Computed values

* triclinic Sn8ZnLa16Ca7O48 (space group P-1): HSE06 cell volume per atom 14.2 Å3/atom
* orthorhombic AlNi3Fe2 (space group Cmcm): r2SCAN cell volume per atom 11.4 Å3/atom